Computed values

1. one H2O molecule on free-standing monolayer h-BN with a triangular 16-atom hole (ten B and six N) whose 12 rim atoms are replaced by O, relaxed defect asymmetric between its two sides, one designated the upper: r2SCAN+rVV10 (remark: r2SCAN+rVV10 missed its lab check on the few such cases measured) E_ads in the upper-side physisorption well (negative = bound) -0.360 eV, energy at the in-pore minimum relative to the free gas -0.34 eV, diffusion barrier through the layer from the upper-side physisorption well 0.071 eV, E(highest point of passage) − E(well inside the opening) 0.045 eV
2. atomic B on the Rh(100) surface, 1.7 B atoms/nm², most stable site: RPBE on rescaled rev-vdW-DF2 geometries (remark: the same calculation in rev-vdW-DF2 missed its lab check on pure metals) adsorption energy of B relative to gas-phase BH3 − 3/2 H2 (negative = exothermic) -2.10 eV